First-principles data

Formula & Space group & System & Theory & Remark & Energy relative to the C2/m order [meV/atom] \\
\hline
Ta$_{2}$SnS$_{6}$ & P1, #1 & ordered variant in P1 & rVV10 & - & 22.61 \\
HfPtSe$_{4}$ & P1, #1 & Cm atomic arrangement with 33% mixed pairs & MACE-MPA-0+D3(BJ) (machine-learned potential) & - & 0.002 \\
Ba$_{2}$OHI & P$\bar{1}$, #2 & P$\bar{1}$ atomic arrangement with 43% mixed pairs & r2SCAN50 & doubtful: it includes the strain energy of another functional's geometry & -3.719 \\
BaY2Se3 & P-3m1 & P-3m1 order & TM & doubtful: it includes the strain energy of another functional's geometry & 20.40 \\
ordered Sc$_{0.4}$In$_{0.2}$Ga$_{0.4}$N & P1, #1 & - & PBEsol & - & 1.653 \\
Sb4As2SeS2 & P1 & Cm order & optB88-vdW & doubtful: it includes the strain energy of another functional's geometry & -13.42 \\
HfTa2AlC4 & P1 & - & optB88-vdW & doubtful: it includes the strain energy of another functional's geometry & -4.428 \\
Ti$_{3}$B$_{2}$O & C2/c, #15 & - & HSE06 & doubtful: it includes the strain energy of another functional's geometry & -27.23 \\
La$_{4}$Y$_{2}$Ge$_{3}$Se$_{3}$ & P$\bar{1}$, #2 & - & HSE06 & doubtful: it includes the strain energy of another functional's geometry & 0.218 \\
Li$_{2}$SnI$_{4}$ & P$\bar{1}$, #2 & ordered variant in P$\bar{1}$ & HSE06 & doubtful: it includes the strain energy of another functional's geometry & -1.337 \\
PtNb$_{2}$S$_{6}$ & P$\bar{1}$, #2 & ordered variant in Cm & BEEF-vdW & doubtful: it includes the strain energy of another functional's geometry & -0.008 \\
SnGe3P4 & R-3m & - & r2SCAN+D3(BJ) & - & 5.903 \\
Cd5S2Se2Te & P1 & Cm order with 58% unlike pairs & MACE-MPA-0 (machine-learned potential) & - & 1.308 \\
Co$_{2}$PdSe$_{4}$ & P$\bar{1}$, #2 & ordered variant in P$\bar{1}$ & SOGGA & doubtful: it includes the strain energy of another functional's geometry & 12.87 \\
Li$_{2}$TaO$_{3}$ & C2/m, #12 & ordered variant in Imm2 & SevenNet-l3i5 (machine-learned potential) & - & -8.724 \\
Cu$_{2}$ZnSnO$_{4}$ & P1, #1 & - & rMS-RPBEl & doubtful: it includes the strain energy of another functional's geometry & 18.98 \\
Co2Cu2Ni & P-1 & P-1 order with 50% unlike pairs & optPBE-vdW & doubtful: it includes the strain energy of another functional's geometry & 2.279 \\
ZrSeTe & P2$_{1}$/m, #11 & - & PET-MAD-S 1.6 (machine-learned potential) & doubtful: it includes the strain energy of another functional's geometry & 2.314 \\
Hf2ZrSnS8 & P-1 & P-1 order & HSE06+D3(BJ) & doubtful: it includes the strain energy of another functional's geometry & 2.654 \\
SnTeS$_{4}$ & P1, #1 & - & PET-OMat-S+D3(BJ) (machine-learned potential) & - & -2.554 \\
WOBr$_{2}$I$_{2}$ & P$\bar{1}$, #2 & P$\bar{1}$ atomic arrangement with 57% mixed pairs & r2SCAN+rVV10 & - & 6.481 \\
Ag$_{2}$BiGaSe$_{4}$ & P$\bar{1}$, #2 & ordered variant in P$\bar{1}$ & WC & doubtful: it includes the strain energy of another functional's geometry & -9.142 \\
CdClI & P2/m & - & MACE-MPA-0+D3(BJ) (machine-learned potential) & - & 3.773 \\
Y2Ag2MgGa2 & P-1 & P-1 order & r2SCAN+D3(BJ)-ATM & doubtful: it includes the strain energy of another functional's geometry & 33.08 \\
TaNb$_{2}$MoC$_{4}$ & P1, #1 & ordered variant in P1 & r2SCAN+SOC & doubtful: it includes the strain energy of another functional's geometry & -7.971 \\
W$_{2}$Rh$_{2}$CoAl$_{5}$ & P1, #1 & ordered variant in Cm & optPBE-vdW & doubtful: it includes the strain energy of another functional's geometry & 0.769 \\
Mg2ZnCdO4 & P-1 & - & HSE06 & doubtful: it includes the strain energy of another functional's geometry & 4.396 \\
WSn2S4Se2 & P1 & P1 order & r2SCAN+rVV10 & - & -74.96 \\
SrCa$_{2}$In$_{2}$As$_{4}$ & P1, #1 & ordered variant in P1 & HSE06 & doubtful: it includes the strain energy of another functional's geometry & 7.144 \\
Ba2Cu2Cd2Te5 & P1 & - & SevenNet-l3i5 (machine-learned potential) & - & 28.19 \\
Ca$_{2}$MgTl$_{4}$Al$_{2}$ & P$\bar{1}$, #2 & P$\bar{1}$ atomic arrangement with 33% mixed pairs & BEEF-vdW & doubtful: it includes the strain energy of another functional's geometry & 21.66 \\
V2MoSe6 & P1 & P1 order & HSE06+D3(BJ) & doubtful: it includes the strain energy of another functional's geometry & 9.268 \\